First-principles data

Compound; Symmetry; System; Functional; Ir–O distance to the 4 nearest O neighbors [Å]; Radial force constant kr between Ir and each of its 4 nearest O neighbours [eV/Å²]; Iridium–oxygen separation for the 5th to 6th closest neighbouring oxygen atoms [Å]; Ir–O stretching force constant for the 5th to 6th nearest O atoms [eV/Å²]
β-Ga2O3; C2/m; Ir on Ga's site, octahedral Ga site, neutral; r²SCAN; 2.05; 11.5; 2.08; 9.0